First-principles data

## BaMg2LaMn intermetallic in P4/mmm, No. 123
BEEF-vdW results
density of states within about 0.2 eV of the Fermi level: 1.032 states/eV per atom
spin polarisation near the Fermi level: -32.93 %
largest spin moment on one atom: 2.492 μB

## NpPt intermetallic in Cmcm, No. 63, (001)-plane biaxial strain: +1%
HSE06 results
density of states within about 0.2 eV of the Fermi level: 0.529 states/eV per atom
spin polarisation near the Fermi level: 12.45 %
largest spin moment on one atom: 3.790 μB
energy relative to the unstrained cell: 0.996 meV/atom
mean in-plane stress, positive in tension: 0.546 GPa

## YPt2Ge2 in P4/nmm
r2SCAN+rVV10 results
density of states within about 0.2 eV of the Fermi level: 0.483 states/eV per atom

## MgLaNi2As2 (magnesium lanthanum nickel arsenide) in P-3m1, No. 164
r2SCAN results
density of states within about 0.2 eV of the Fermi level: 0.490 states/eV per atom

## Ga2Mg5Bi intermetallic in I4/mmm, No. 139, (001)-plane biaxial strain: +0.8%
v2-sregTM results
density of states within about 0.2 eV of the Fermi level: 0.404 states/eV per atom

## Mg4LaAl3 in P4/mmm
r2SCAN results
density of states within about 0.2 eV of the Fermi level: 0.362 states/eV per atom

## SnPt2SSe5 in P3m1, +1% biaxial strain in the (0001) plane
TM results
density of states within about 0.2 eV of the Fermi level: 0.114 states/eV per atom

## FeB2 (iron boride) in P6/mmm, No. 191
LDA results
density of states within about 0.2 eV of the Fermi level: 0.679 states/eV per atom
mean Fermi velocity: 3.274 10⁵ m/s
spin polarisation near the Fermi level: -41.26 %
largest spin moment on one atom: 0.535 μB